Computed values

rev-vdW-DF2 predicts that CHCHCHCHC on the N/Ti-terminated (100) surface of TiN has a shortest C–N bond length between adsorbate and surface of 1.40 angstrom, a shortest C–Ti bond length between adsorbate and surface of 2.06 angstrom, a maximum C-C bond length within the adsorbate of 1.42 angstrom and a longest intra-adsorbate C-H bond length of 1.10 angstrom.